First-principles data

At the PBE level, NaAu3S2 (space group C2/m) shows an atomic volume of 24.8 Å3/atom.

According to PBE, CoNiGe4 (space group R-3m) (+1% uniaxial deformation along [0001]) has a calculated VBM–CBM gap of 0.00 eV.

At the HSE06 level, a two-dimensional (2D) nanosheet of AlGaCdS4 (at the lattice parameters of AlGaMgS4) shows a calculated VBM–CBM gap of 0.00 eV.

At the PBE level, Zr4CN3 (space group Cmmm) (+2% uniaxial deformation along [001]) shows a calculated VBM–CBM gap of 0.00 eV.